Computed values

r2SCAN meta-GGA gives In3B5N8 (P3m1) (remark: doubtful: it includes the strain energy of another functional's geometry) a ΔE_f of 0.1 eV per atom.